Computed values

Q: What does GGA-PBE give for ordered Mg0.5Zn0.25Cd0.25SnO3 (space group #6)?
A: The volume is 11.8 Å³ per atom.

Task: estimate the rSCAN result for ordered Ta0.5Nb0.5O2 (space group #47).
Answer: density of states N(E) averaged over approximately EF ± 0.4 eV 0.378 states/eV per atom